First-principles data

DFT-PBEsol predicts that Si diffusion along the coincidence interface of Ru(0001) with Ti-terminated TiN(111) (matched at 16:13 surface cells, rotated by 13.9°, TiN strained by 0.3% and 0.3%) (remark: the same calculation in r2SCAN missed its lab check; an idealized interface) has an energy of the segregated solute minus that at its most stable site in bulk Ru of -0.63 eV.
RPBE predicts that Ti diffusion along the Σ7 (21-30)[0001] symmetric tilt grain boundary in hcp Ru (remark: the same calculation in r2SCAN missed its lab check) has an energy of the segregated solute minus that at its most stable site in bulk Ru of -0.94 eV.